Calculated properties

GW (G₀W₀@r²SCAN) predicts that In2GaAl3As6 (space group C222) has a calculated band gap of 1.76 eV. HSE06 gives α-NaFeO2-type SrHfN2 (+2% biaxial strain in the (0001) plane, other dimensions held) a calculated band gap of 1.08 eV. r²SCAN predicts that CdHfO3 (space group R-3, rhombohedral) has a calculated band gap of 3.58 eV. HSE06 gives ordered Sc0.4Ga0.6N (space group Imm2, orthorhombic) a calculated band gap of 3.66 eV. LDA gives Be2Mg2Se3Te (space group R3m) (+2% uniaxial strain along [1-100]) a calculated band gap of 0.91 eV. OFR2 gives GdNiAs (space group P63/mmc) (on the lattice of LaNiAs) a calculated band gap of 0.00 eV. HSE06 predicts that Li3Ga (space group Fm-3m, cubic) has a calculated band gap of 0.00 eV. HSE06 predicts that Al3P2As (space group Imm2) (at 1 GPa) has a calculated band gap of 2.14 eV.